Relaxed structures from a DFT study of Cr on Ga's site at the perfect basal screw dislocation in GaN (P63mc)

They can include metastable forms and reference structures, such as a clean host or a free molecule. Learned potentials proposed many of the starting structures, and made any amorphous part.

The defect in the dipole's cell (CrGa287N288, net moment 3 μB), relaxed in r2SCAN:
576
Lattice="16.6421 -15.5336 1.5917 16.5744 15.5336 -1.592 0 0 12.7345" pbc="T T T"
N 23.269 7.422 -0.687
Ga 10.364 8.086 -0.627
N 12.205 7.452 -0.473
Ga 21.433 8.082 -0.511
N 21.437 10.037 -0.493
Ga 12.207 10.673 -0.49
N 21.418 4.872 -0.387
Ga 12.219 5.501 -0.414
N 17.736 7.458 -0.402
Ga 15.896 8.092 -0.396
N 15.899 10.042 -0.402
Ga 17.738 10.679 -0.396
N 15.902 4.865 -0.306
Ga 17.738 5.508 -0.313
N 17.733 12.63 -0.325
Ga 15.895 13.266 -0.303
N 12.203 2.262 -0.178
Ga 21.356 2.922 -0.19
N 17.717 2.274 -0.119
Ga 15.888 2.915 -0.136
N 15.924 -0.318 0.144
Ga 17.752 0.327 0.124
N 21.425 -0.333 0.225
Ga 12.239 0.317 0.185
N 3.862 2.273 0.205
Ga 29.744 2.915 0.173
N 17.766 -2.904 0.329
Ga 15.928 -2.268 0.303
Ga 23.224 0.351 0.318
N 25.952 2.272 0.256
N 12.244 -2.92 0.391
Ga 21.452 -2.276 0.428
N 10.428 -0.326 0.38
Ga 10.411 -2.271 0.533
N 23.295 -2.889 0.63
Ga 7.61 2.903 0.561
N 7.614 4.853 0.611
Ga 26.047 5.487 0.614
N 10.404 -5.505 0.651
Ga 23.307 -4.845 0.656
N 27.01 -5.494 0.937
Ga 6.701 -4.854 0.939
Ga 24.199 8.075 0.883
N 6.691 -2.898 0.965
N 24.218 4.849 0.998
Ga 9.444 5.491 0.966
N 9.431 7.445 0.951
Ga 27.014 -2.259 1.053
Ga 24.165 2.904 1.085
N 20.498 7.461 1.099
Ga 13.133 8.089 1.125
N 13.136 10.038 1.107
Ga 20.505 10.676 1.114
N 28.847 -2.911 1.196
Ga 4.854 -2.274 1.174
N 27.025 -0.308 1.2
N 9.393 2.248 1.246
N 13.146 4.86 1.203
Ga 20.496 5.513 1.204
N 14.973 7.455 1.197
Ga 18.66 8.095 1.183
N 18.663 10.045 1.187
Ga 14.974 10.676 1.191
Ga 6.645 0.348 1.316
N 18.658 4.872 1.287
Ga 14.98 5.504 1.272
N 14.972 12.626 1.273
Ga 18.659 13.266 1.274
N 4.838 -0.322 1.387
N 32.535 -0.317 1.446
Ga 28.842 0.321 1.395
N 20.434 2.269 1.438
Ga 13.133 2.913 1.405
Ga 1.148 0.327 1.474
N 14.966 2.271 1.473
Ga 18.624 2.922 1.461
N 15.001 -13.263 1.711
Ga 18.682 -12.613 1.746
N 18.672 -0.32 1.745
Ga 14.997 0.322 1.719
N 28.794 2.267 1.745
N 13.172 -0.324 1.792
Ga 20.494 0.334 1.768
Ga 4.796 2.925 1.837
N 18.7 -10.662 1.907
Ga 15.019 -10.03 1.912
N 15.007 -2.909 1.91
Ga 18.686 -2.269 1.915
Ga 26.965 2.916 1.893
N 13.185 -10.673 1.973
Ga 20.536 -10.021 1.996
N 15.01 -8.08 1.988
Ga 18.695 -7.439 2.007
N 18.696 -5.49 2.001
Ga 15.009 -4.858 1.993
N 20.525 -2.906 2.02
Ga 13.168 -2.273 1.957
N 24.283 -0.31 2.034
Ga 9.445 0.318 1.963
N 6.591 2.24 2.023
N 20.535 -8.072 2.094
Ga 13.17 -7.446 2.055
N 13.172 -5.498 2.074
Ga 20.536 -4.857 2.076
N 9.464 -8.095 2.227
N 9.462 -2.91 2.166
Ga 24.243 -2.254 2.235
N 26.996 4.852 2.163
Ga 6.664 5.489 2.192
Ga 24.236 -7.447 2.301
N 24.241 -5.491 2.27
Ga 9.471 -4.862 2.256
N 7.633 -5.502 2.508
Ga 26.079 -4.853 2.516
Ga 7.64 -2.26 2.546
N 23.267 7.441 2.502
N 26.069 -2.901 2.604
N 10.388 4.851 2.599
Ga 23.267 5.489 2.599
Ga 10.365 8.085 2.557
N 12.206 7.452 2.71
Ga 21.43 8.09 2.675
N 21.435 10.043 2.691
Ga 12.209 10.671 2.693
N 3.922 -2.905 2.765
Ga 29.776 -2.269 2.813
N 7.686 -0.315 2.756
Ga 26.046 0.324 2.807
N 23.184 2.241 2.811
Ga 10.378 2.907 2.836
N 21.427 4.874 2.794
Ga 12.22 5.501 2.77
N 17.737 7.459 2.783
Ga 15.897 8.092 2.788
N 15.899 10.042 2.781
Ga 17.739 10.679 2.788
N 15.902 4.866 2.879
Ga 17.738 5.509 2.873
N 17.734 12.63 2.859
Ga 15.896 13.266 2.88
N 2.078 -0.317 3.041
N 29.78 -0.319 2.971
Ga 3.902 0.337 3.028
N 12.204 2.263 3.007
Ga 21.388 2.923 2.974
Ga 31.607 0.323 3.054
N 17.713 2.274 3.076
Ga 15.885 2.916 3.053
N 17.758 -13.26 3.314
Ga 15.927 -12.618 3.318
N 15.921 -0.319 3.33
Ga 17.749 0.327 3.312
N 21.438 -0.322 3.404
Ga 12.239 0.317 3.369
N 3.862 2.273 3.387
Ga 29.738 2.914 3.35
N 15.941 -10.669 3.489
Ga 17.776 -10.025 3.504
N 17.765 -2.904 3.515
Ga 15.926 -2.268 3.488
Ga 23.246 0.346 3.483
N 25.996 2.254 3.492
N 21.465 -10.657 3.589
Ga 12.253 -10.033 3.587
N 17.772 -8.076 3.591
Ga 15.932 -7.442 3.58
N 15.933 -5.493 3.587
Ga 17.771 -4.854 3.584
N 12.245 -2.919 3.575
Ga 21.457 -2.272 3.61
N 10.428 -0.326 3.563
N 12.24 -8.083 3.652
Ga 21.466 -7.442 3.702
N 21.469 -5.49 3.683
Ga 12.243 -4.866 3.671
Ga 10.411 -2.271 3.717
Ga 7.61 2.903 3.745
Ga 10.398 -7.453 3.805
N 10.404 -5.501 3.835
Ga 23.307 -4.848 3.84
N 23.296 -2.893 3.816
N 7.614 4.853 3.794
Ga 26.052 5.491 3.801
N 23.303 -8.09 3.872
N 27.011 -5.497 4.12
Ga 6.701 -4.853 4.122
N 6.69 -2.897 4.148
Ga 9.444 5.491 4.149
N 9.431 7.444 4.135
Ga 24.202 8.083 4.071
Ga 27.019 -2.266 4.236
N 24.225 4.852 4.179
Ga 24.219 2.904 4.255
N 20.5 7.46 4.283
Ga 13.134 8.088 4.31
N 13.137 10.037 4.291
Ga 20.505 10.678 4.299
N 28.852 -2.915 4.379
Ga 4.854 -2.274 4.357
N 27.036 -0.321 4.383
N 9.392 2.248 4.43
N 13.147 4.86 4.387
Ga 20.502 5.511 4.388
N 14.974 7.454 4.381
Ga 18.661 8.094 4.367
N 18.664 10.045 4.371
Ga 14.976 10.675 4.374
Ga 6.645 0.348 4.499
N 18.665 4.871 4.47
Ga 14.982 5.503 4.457
N 14.975 12.625 4.457
Ga 18.659 13.266 4.459
N 4.838 -0.322 4.571
N 32.537 -0.318 4.627
Ga 28.849 0.318 4.579
N 20.469 2.275 4.61
Ga 13.134 2.913 4.591
Ga 18.645 2.921 4.64
Ga 1.15 0.327 4.657
N 14.967 2.271 4.661
N 14.998 -13.262 4.891
Ga 18.682 -12.612 4.927
N 18.681 -0.316 4.927
Ga 14.997 0.322 4.905
Ga 20.506 0.338 4.949
N 28.818 2.263 4.934
N 13.173 -0.323 4.977
Ga 4.795 2.925 5.02
N 18.7 -10.662 5.089
Ga 15.017 -10.03 5.094
N 15.007 -2.909 5.095
Ga 13.168 -2.272 5.141
Ga 18.69 -2.266 5.098
Ga 9.444 0.318 5.146
Ga 26.995 2.912 5.088
N 13.182 -10.674 5.153
Ga 20.537 -10.021 5.18
N 15.009 -8.08 5.171
Ga 13.169 -7.446 5.237
Ga 18.696 -7.438 5.19
N 18.697 -5.488 5.184
Ga 15.009 -4.858 5.177
N 20.528 -2.902 5.203
N 24.291 -0.31 5.211
N 6.59 2.241 5.207
N 20.535 -8.072 5.279
N 13.171 -5.498 5.257
Ga 20.538 -4.854 5.259
N 27.004 4.853 5.346
N 9.465 -8.091 5.412
Ga 9.472 -4.859 5.441
N 9.463 -2.908 5.35
Ga 24.247 -2.255 5.416
Ga 6.664 5.49 5.376
Ga 24.236 -7.447 5.485
N 24.241 -5.492 5.454
N 7.634 -5.496 5.693
Ga 26.079 -4.855 5.699
Ga 7.639 -2.259 5.73
N 23.27 7.441 5.686
Ga 10.365 8.085 5.741
N 26.07 -2.905 5.787
N 10.388 4.851 5.782
Ga 23.276 5.486 5.785
N 3.922 -2.903 5.949
N 7.686 -0.315 5.94
N 12.206 7.452 5.894
Ga 21.433 8.089 5.859
N 21.436 10.042 5.875
Ga 12.21 10.669 5.877
Ga 29.779 -2.272 5.997
Ga 26.058 0.327 5.981
N 23.208 2.245 5.992
Ga 10.377 2.908 6.02
N 21.435 4.875 5.978
Ga 12.219 5.501 5.954
N 17.738 7.457 5.967
Ga 15.898 8.091 5.972
N 15.9 10.041 5.965
Ga 17.739 10.679 5.972
N 17.735 12.63 6.043
N 15.907 4.865 6.062
Ga 17.744 5.507 6.057
Ga 15.896 13.265 6.065
N 2.077 -0.317 6.225
N 29.787 -0.323 6.154
Ga 3.902 0.337 6.212
Ga 31.612 0.322 6.237
N 12.202 2.263 6.191
Ga 15.897 2.915 6.237
Ga 21.412 2.926 6.159
N 17.732 2.276 6.258
N 17.76 -13.26 6.495
Ga 15.93 -12.618 6.497
N 15.928 -0.317 6.513
Ga 17.757 0.329 6.495
Ga 29.76 2.915 6.531
N 21.446 -0.318 6.586
Ga 12.238 0.317 6.553
N 3.862 2.273 6.571
N 15.942 -10.668 6.67
Ga 17.777 -10.025 6.686
N 17.768 -2.902 6.698
Ga 15.929 -2.267 6.671
N 10.428 -0.326 6.748
Ga 23.256 0.35 6.659
N 26.015 2.252 6.672
N 21.465 -10.657 6.773
Ga 12.258 -10.031 6.771
N 12.242 -8.082 6.837
N 17.773 -8.075 6.775
Ga 15.933 -7.441 6.763
N 15.934 -5.492 6.77
Ga 17.773 -4.852 6.768
N 12.245 -2.918 6.759
Ga 21.461 -2.269 6.793
Ga 21.466 -7.441 6.885
N 21.47 -5.488 6.867
Ga 12.244 -4.865 6.855
Ga 10.411 -2.271 6.901
Ga 7.61 2.903 6.929
Ga 10.401 -7.451 6.99
N 10.405 -5.5 7.019
Ga 23.309 -4.846 7.024
N 23.299 -2.89 6.999
N 7.613 4.853 6.978
Ga 26.059 5.491 6.984
N 23.303 -8.089 7.056
N 27.011 -5.496 7.305
Ga 6.701 -4.852 7.308
N 6.69 -2.897 7.332
Ga 9.443 5.491 7.333
N 9.43 7.445 7.319
Ga 24.203 8.078 7.257
Ga 27.021 -2.268 7.417
N 24.234 4.851 7.361
Ga 4.854 -2.273 7.542
Ga 24.248 2.904 7.452
N 20.502 7.458 7.466
Ga 13.134 8.088 7.493
N 13.136 10.037 7.476
Ga 20.506 10.676 7.484
N 28.854 -2.917 7.563
N 27.042 -0.324 7.56
N 9.392 2.248 7.614
N 13.147 4.86 7.57
Ga 14.982 5.503 7.639
Ga 20.509 5.509 7.573
N 14.974 7.454 7.564
Ga 18.663 8.093 7.551
N 18.664 10.044 7.555
Ga 14.975 10.675 7.558
N 14.974 12.625 7.641
Ga 18.659 13.266 7.643
Ga 6.644 0.348 7.683
N 18.671 4.87 7.655
N 4.837 -0.322 7.755
N 32.537 -0.318 7.814
Ga 1.15 0.327 7.842
Ga 28.857 0.316 7.76
N 14.967 2.271 7.839
N 20.501 2.279 7.804
Ga 13.135 2.913 7.772
Ga 18.665 2.92 7.827
N 15.014 -13.264 8.074
Ga 18.681 -12.613 8.111
N 18.69 -0.313 8.111
Ga 14.998 0.322 8.086
Ga 20.516 0.342 8.134
N 28.845 2.26 8.109
N 13.174 -0.323 8.16
Ga 4.795 2.925 8.204
Ga 27.029 2.91 8.25
N 13.189 -10.672 8.336
N 18.7 -10.662 8.273
Ga 15.022 -10.029 8.277
N 15.007 -2.908 8.278
Ga 13.169 -2.272 8.324
Ga 18.693 -2.264 8.282
Ga 9.444 0.318 8.33
Ga 20.536 -10.021 8.363
N 15.012 -8.079 8.355
Ga 13.171 -7.445 8.421
Ga 18.696 -7.438 8.374
N 13.172 -5.498 8.44
N 18.699 -5.487 8.368
Ga 15.01 -4.857 8.36
Ga 20.539 -4.852 8.442
N 20.531 -2.899 8.386
N 24.287 -0.298 8.396
N 6.59 2.241 8.391
N 20.536 -8.072 8.462
N 9.462 -2.91 8.534
N 27.014 4.851 8.525
N 9.467 -8.091 8.595
N 24.242 -5.49 8.638
Ga 9.472 -4.861 8.625
Ga 24.246 -2.248 8.598
Ga 6.664 5.49 8.559
Ga 24.236 -7.446 8.669
N 7.634 -5.498 8.878
Ga 26.079 -4.852 8.883
Ga 7.64 -2.259 8.914
N 23.271 7.429 8.87
Ga 10.364 8.086 8.924
N 26.069 -2.9 8.969
N 10.388 4.851 8.966
Ga 23.287 5.466 8.976
Ga 21.436 8.084 9.042
N 3.922 -2.905 9.133
N 7.686 -0.315 9.124
Ga 26.064 0.333 9.145
Ga 12.219 5.501 9.137
N 12.205 7.452 9.078
N 17.737 7.458 9.149
N 15.899 10.042 9.149
N 21.437 10.039 9.058
Ga 12.207 10.672 9.061
Ga 29.778 -2.272 9.182
N 23.274 2.286 9.236
Ga 10.377 2.908 9.203
N 15.905 4.865 9.244
N 21.437 4.875 9.165
Ga 17.741 5.507 9.237
Ga 15.897 8.091 9.155
Ga 17.739 10.679 9.155
N 17.734 12.63 9.227
Ga 15.895 13.265 9.249
N 29.783 -0.323 9.342
N 2.077 -0.317 9.409
Ga 3.902 0.337 9.396
Ga 31.61 0.321 9.423
N 12.203 2.262 9.372
N 17.724 2.274 9.43
Ga 15.893 2.915 9.414
Ga 21.441 2.931 9.368
N 17.762 -13.26 9.681
Ga 15.932 -12.619 9.684
N 15.927 -0.318 9.695
Ga 12.239 0.317 9.736
Ga 17.756 0.328 9.676
Ga 29.758 2.913 9.719
N 21.454 -0.31 9.773
N 3.862 2.273 9.756
N 26.039 2.268 9.801
N 15.943 -10.669 9.856
Ga 17.778 -10.025 9.871
Ga 15.934 -7.441 9.947
N 12.245 -2.919 9.942
N 17.768 -2.902 9.88
Ga 15.929 -2.267 9.854
N 10.428 -0.326 9.931
Ga 23.263 0.354 9.862
N 21.465 -10.657 9.956
Ga 12.264 -10.03 9.954
N 12.245 -8.081 10.02
N 17.774 -8.075 9.958
N 15.934 -5.492 9.953
N 21.471 -5.488 10.049
Ga 12.244 -4.866 10.038
Ga 17.773 -4.853 9.951
Ga 21.462 -2.265 9.977
Ga 21.467 -7.441 10.068
Ga 10.412 -2.271 10.085
Ga 7.61 2.903 10.112
N 23.303 -8.089 10.239
Ga 10.401 -7.456 10.175
N 10.405 -5.503 10.204
Ga 23.309 -4.843 10.207
N 23.3 -2.886 10.182
N 7.613 4.853 10.161
Ga 26.049 5.471 10.161
Ga 24.203 8.075 10.437
N 27.01 -5.494 10.489
Ga 6.701 -4.854 10.491
N 6.69 -2.898 10.516
N 24.232 4.794 10.544
Ga 9.444 5.492 10.516
N 9.43 7.445 10.502
Ga 27.015 -2.259 10.601
N 20.499 7.458 10.648
N 28.848 -2.913 10.747
Ga 4.854 -2.274 10.725
N 27.026 -0.311 10.747
N 14.973 7.455 10.747
Ga 13.133 8.089 10.676
Ga 18.661 8.094 10.734
N 13.135 10.039 10.659
N 18.664 10.044 10.739
Ga 14.974 10.676 10.742
Ga 20.506 10.674 10.666
N 9.392 2.248 10.797
Cr 24.327 2.805 10.75
N 13.146 4.86 10.753
N 18.661 4.872 10.836
Ga 14.981 5.504 10.822
Ga 20.499 5.51 10.754
N 14.971 12.626 10.825
Ga 18.659 13.265 10.826
N 4.838 -0.322 10.939
Ga 6.645 0.348 10.867
Ga 28.845 0.316 10.945
N 32.535 -0.318 10.999
Ga 1.149 0.327 11.026
N 14.966 2.271 11.02
N 20.46 2.273 10.968
Ga 13.134 2.913 10.954
Ga 18.641 2.921 11.001
N 15.012 -13.265 11.262
Ga 18.682 -12.613 11.297
N 13.173 -0.324 11.343
N 18.682 -0.317 11.292
Ga 14.998 0.322 11.269
Ga 20.508 0.34 11.317
N 28.823 2.262 11.299
Ga 4.795 2.925 11.388
Ga 27.012 2.921 11.43
N 13.189 -10.674 11.523
N 18.7 -10.662 11.457
Ga 15.022 -10.03 11.462
Ga 20.536 -10.021 11.547
N 15.012 -8.08 11.539
Ga 15.01 -4.858 11.544
N 15.007 -2.909 11.461
Ga 13.169 -2.273 11.508
Ga 18.69 -2.266 11.465
Ga 9.444 0.318 11.513
N 20.536 -8.072 11.645
Ga 13.172 -7.445 11.605
Ga 18.696 -7.439 11.557
N 13.173 -5.497 11.624
N 18.698 -5.489 11.551
Ga 20.538 -4.855 11.624
N 20.528 -2.903 11.565
N 24.277 -0.288 11.592
N 6.59 2.24 11.574
N 9.462 -2.91 11.718
N 27.01 4.855 11.714
Ga 6.664 5.49 11.743
N 9.464 -8.103 11.778
N 24.241 -5.489 11.821
Ga 9.472 -4.861 11.808
Ga 24.242 -2.246 11.785
Ga 24.236 -7.446 11.852
N 7.635 -5.501 12.061
Ga 26.078 -4.85 12.067
Ga 7.64 -2.26 12.097
N 10.388 4.851 12.149
Ga 23.268 5.457 12.135
N 26.066 -2.895 12.154
N 3.922 -2.906 12.317
N 7.686 -0.315 12.307
Ga 26.045 0.329 12.35
Ga 29.775 -2.27 12.365
N 23.11 2.222 12.413
Ga 10.378 2.907 12.386
N 29.778 -0.32 12.525
N 2.078 -0.317 12.593
Ga 3.902 0.337 12.579
Ga 31.606 0.322 12.606
N 17.76 -13.26 12.866
Ga 15.93 -12.619 12.871
N 15.942 -10.669 13.041
N 21.465 -10.657 13.14
Ga 12.262 -10.028 13.138
Ga 17.777 -10.025 13.055
N 17.773 -8.076 13.142
Ga 15.933 -7.442 13.131
N 15.934 -5.492 13.137
Ga 17.772 -4.854 13.134
N 12.244 -8.081 13.203
N 21.469 -5.488 13.233
Ga 12.243 -4.867 13.222
Ga 21.466 -7.441 13.252
N 23.303 -8.089 13.423
Ga 10.399 -7.458 13.355
